Computed values

[MS2] CdPbTe2 [P3m1]: calculated smallest valence-to-conduction band gap at the same k-point = 1.476 eV